DFT-HSE06 gives neutral V<sub>Ti</sub> in TiTa<sub>2</sub>Nb<sub>6</sub> (C2/m, no. 12) (36-atom supercell) a density of states within about 0.4 eV of the Fermi level of 1.110 states/eV per atom.